DFT results

* Ba6Bi2O11 (space group Cm), no spin: DFT-r2SCAN volumetric mass density 6.32 g cm⁻³, E_coh 4.78 eV atom⁻¹